Calculated properties

Formula, Space group, System, measured, Method, Remark, Heat of formation [eV per atom]
Pt3S2Se4, C2/m, "sheet, 1 layer", -, rev-vdW-DF2, -, -0.31
HfZrCSi, #26, -, -, GGA-PBEsol, -, -0.50
VW2Si6, #12, -, -, GGA-PBE, doubtful: it includes the strain energy of another functional's geometry, -0.37
FeSi-type RuSi, P213, -, RuSi (phase not stated): formation enthalpy = -84.5 kJ/mol (298 K), GGA-PBE, -, -0.61
Al3GaSbAs3, R3m, -, -, r²SCAN, -, -0.47
TiHfCN, #99, -, -, PET-OMAD-S (machine-learned potential), -, -1.48
IrRuO4, #65, -, -, GGA-PBEsol, doubtful: it includes the strain energy of another functional's geometry, -1.00
ZnCd3O4, #215, -, -, PBEsol+D3(BJ), doubtful: it includes the strain energy of another functional's geometry, -1.06